Computed values

LaCu3O5C [Pcca, #54]
functional: r²SCAN+rVV10
net magnetic moment μ: 0.00 Bohr magnetons per atom

WCu6O6F6 [R-3, #148]
functional: r2SCAN meta-GGA
net magnetic moment μ: 0.00 Bohr magnetons per atom

Tc4MnCu2CaO12 [Immm, #71]
functional: r²SCAN+U+rVV10
remark: the magnetic order is undecided
net magnetic moment μ: 0.00 Bohr magnetons per atom

Nb2Fe2Lu2Sr3As2N6S [Immm, #71]
functional: r2SCAN meta-GGA
net magnetic moment μ: 0.00 Bohr magnetons per atom

Sn3BN5 [Pbam, #55]
functional: r2SCAN meta-GGA
net magnetic moment μ: 0.00 Bohr magnetons per atom

SrSiB2O6 [P1, #1]
functional: r2SCAN meta-GGA
net magnetic moment μ: 0.00 Bohr magnetons per atom

ZrZnBa2S5 [I4/mmm, #139]
functional: r2SCAN meta-GGA
net magnetic moment μ: 0.00 Bohr magnetons per atom

MgBe2C3N6 [P-3c1, #165]
functional: r2SCAN meta-GGA
net magnetic moment μ: 0.00 Bohr magnetons per atom

Pd6LaSi3 [P42_12, #90]
functional: r2SCAN meta-GGA
net magnetic moment μ: 0.00 Bohr magnetons per atom

TaHfCuTe5 [C2/m, #12]
functional: r²SCAN+rVV10
net magnetic moment μ: 0.00 Bohr magnetons per atom

La2NiInO6 [P63/mcm]
functional: r²SCAN+U
remark: the magnetic order is undecided
net magnetic moment μ: 0.00 Bohr magnetons per atom

NiSiSb [P21/c]
functional: r2SCAN meta-GGA
net magnetic moment μ: 0.00 Bohr magnetons per atom

SnBiF5 [Pc, #7]
functional: r²SCAN+rVV10
net magnetic moment μ: 0.00 Bohr magnetons per atom

P2O5 [Pmn2_1, #31]
functional: r²SCAN+rVV10
net magnetic moment μ: 0.00 Bohr magnetons per atom

MnGe [P6_3/mmc, #194]
functional: r2SCAN meta-GGA
net magnetic moment μ: 1.53 Bohr magnetons per atom
expt.: MnGe (B20, P213): saturation moment per atom = 0.95 μB (in a saturating field, 5 K, approximate; field-induced technical saturation above about 13 T, helimagnet, magnetization curves)

Nb3Si2 [P4/mbm]
functional: r2SCAN meta-GGA
net magnetic moment μ: 0.00 Bohr magnetons per atom